Q: What does harmonic transition-state theory on rev-vdW-DF2 give for the reaction SiH₃SiH₂SiH₂* → SiH₃SiH₂* + SiH₂* on Mo/Si-terminated tetragonal MoSi₂(110) (remark: this method missed its lab check on barriers; an adsorbate has partly split)?
A: The log10 of the reverse rate constant in s⁻¹ at 300 °C, per site at unit coverages is 7.9.

Q: What does HSE06 give for a complex of an Ag dopant on a Zn site and a N dopant on an O site in wurtzite zinc(II) oxide (charge +1, spin 1/2, about Cs symmetry, nucleus: Ag with 1 N at 2.12 Å, 2 O at 2.32 to 2.33 Å and 1 Zn at 2.71 Å, part of the defect, 2.12 Å from the atom with the most spin) (remark: transition-metal guests' couplings missed their lab check; this charge is never the stable one; the ground state is unsure; the orbital term is left out, and may be large)?
A: The ¹⁰⁷Ag dipolar hyperfine coupling T (A_∥ = a_iso + 2T) is 12.3 MHz.

Task: estimate the r2SCAN with HSE06 band edges result for interstitial N in zinc-blende ZnS in F-43m (dopant-favourable growth limit, μ_N − μ_N(elemental) = -1.03 eV) (remark: a lower state may be missing; not converged with the cell's size; not checked against measurements).
Answer: formation energy in the +2 charge state with the Fermi level at the valence band maximum 3.79 eV

Task: estimate the r2SCAN+rVV10//rev-vdW-DF2 result for the reaction SiH4* → SiH3* + H* on Ni/Si-terminated NiSi(111) precovered with 6.9 Cl per nm² (1.16 nm² cell) (remark: the same calculation in rev-vdW-DF2 missed its lab check on clean surfaces' barriers; it binds differently on the clean surface; the clean surface's value is doubtful).
Answer: ΔE_TS relative to the clean surface (gas-phase reference for both) 0.15 eV

Task: estimate the r2SCAN on r2SCAN+rVV10 geometries result for a C atom (bonded to 3 H and Al) of intact adsorbed AlMeCl2 on clean TiN(100) slab (adsorption density 0.86 nm⁻²).
Answer: net Bader charge of the carbon atom in the ground state -0.74 e, Bader charge on C in the core-hole state, including the charge of the hole -1.44 e and adsorbate's uptake of Bader electrons in response to core ionisation (overstates the charge transfer) 0.40

Q: What does r2SCAN give for a complex of an As dopant on a Te site and a P dopant on a Te site in zinc-blende cadmium telluride (charge +2, C1 symmetry, local vibrational mode: the 2nd highest of 5 found about its light atoms, mainly a stretch of Cd-P) (remark: the defect has a further local mode, which wasn't calculated)?
A: The mode kinetic energy fraction on the defect P is 0.89, the fraction of the mode's kinetic energy on a Cd atom 2.51 Å from the defect's P atom is 0.08 and the angle of the mode eigenvector to a ⟨100⟩ axis at the defect's phosphorus atom is 26 deg.

Q: What does r2SCAN give for IrAl (CsCl prototype), Σ3 (111)[1-10] symmetric tilt grain boundary, Mg on Ir site (1 solute atom per 0.62 nm²) (remark: not checked against measurements; the fracture surfaces are metastable)?
A: The solute-induced change in the work of separation per solute atom in the Rice-Wang model, lowest-energy site on either fracture surface (negative = embrittling) is -1.92 eV, the W_sep(segregated) − W_sep(clean), solute at the lowest-energy site on either fracture surface is -0.50 J m-2 and the FS segregation energy of the solute from a substitutional site in bulk IrAl, minimum-energy site on either fracture surface (negative = bound) is -2.78 eV.

Q: What does PBEsol give for perovskite BaTiO3 with 1 La for Ba and 1 Ga for Ti in 8 formula units (one quasi-random cell, stress-free, space group R3m, pseudocubic axes a ≤ b ≤ c, single domain at 0 K and fixed strain) (remark: the same calculation in r2SCAN+rVV10 missed its lab check; seems to include a switch that may be irreversible; the cell is polar, so this may be a frozen ferroelectric's response)?
A: The c-axis relative permittivity between −1 and +1 MV/cm is 230, the electric polarisation induced by a 1 MV/cm field in the less polarisable sense of the c axis is 5.74 μC/cm², the electrostatic energy density stored under a c-axis field of 1 MV/cm in the stiffer sense is 2.67 J/cm³, the polarization change ΔP from 0 to 1 MV/cm along the softer of the ±c directions is 34.89 μC/cm² and the stored energy density at 1 MV/cm along c (softer field polarity) is 6.91 J/cm³.